Calculated properties

CuBiP<sub>2</sub>Se<sub>6</sub> monolayer with the CuInP<sub>2</sub>S<sub>6</sub> prototype structure, in a form with the mobile ion in the middle plane, moved towards the phosphorus, on the polar form's lattice
functional: GGA-PBEsol
remark: not checked against measurements
energy relative to the polar form: 52.78 meV per 10-atom cell

CuSbP<sub>2</sub>Se<sub>6</sub> monolayer with the CuInP<sub>2</sub>S<sub>6</sub> prototype structure, with no polar displacement, on the polar form's lattice
functional: r2SCAN+rVV10
remark: not checked against measurements
energy relative to the polar form: 99.68 meV per 10-atom cell